HSE06 on r2SCAN geometries predicts that an O atom (bonded to 3 In; 3.01 Å from the defect) at an O vacancy (charge +2; the missing O was bonded to 3 In; nearest metals In at 2.5 Å, In at 2.7 Å, In at 2.8 Å, In at 2.9 Å and In at 3.6 Å) in a-In2O3 (remark: such values missed their lab check; a learned potential made the glass) has a ¹⁷O NMR quadrupolar coupling parameter C_Q of 5.54 MHz.
harmonic transition-state theory on r2SCAN+rVV10//rev-vdW-DF2 gives the splitting of adsorbed SiH2N(C(CH3)(NCH3))(CH3) into surface-bound SiH2 and N,N'-dimethylacetamidinate fragments on the (10-11) face of ruthenium (Me-amd: N,N'-dimethylacetamidinate) (remark: the same calculation in rev-vdW-DF2 missed its lab check on barriers) a log10(kf/s⁻¹) at 200 °C of 7.6, a log10(kf/s⁻¹) at 300 °C of 8.6, a log10(kf/s⁻¹) at 400 °C of 9.3 and a log10 of the reverse rate constant in s⁻¹ at 300 °C, per site at unit coverages of 2.1.
HSE predicts that a complex of C incorporated on the O sublattice and N incorporated on the O sublattice in monoclinic HfO2 in #14 (charge 0, spin 1/2, on the O site with 4 Hf at a mean 2.20 Å and the O site with 3 Hf at a mean 2.08 Å, about C1 symmetry, nucleus: C with 1 N at 1.46 Å and 3 Hf at 2.14 to 2.31 Å, part of the defect and with the most spin) (remark: this charge is never the stable one) has an isotropic ¹³C hyperfine coupling constant of 57.9 MHz, a dipolar ¹³C hyperfine coupling constant T (A∥ = a_iso + 2T) of 51.4 MHz, a site spin magnetisation (Voronoi-cell integration) of 0.595 electrons, an atomic s spin population ρs (PAW sphere) of 0.018 electrons and a PAW-sphere p spin population of the atom of 0.278 electrons.
rev-vdW-DF2 gives AlCl3(s) → AlCl3(g) (layered solid with C2/m symmetry and 2 formula units per primitive unit cell) (remark: this method missed its lab check on differences between like compounds; this functional's sublimation energies depend on the pseudopotentials) a static sublimation energy without vibrational contributions of 129.3 kJ/mol and a heat of sublimation at 298 K of 125.0 kJ/mol.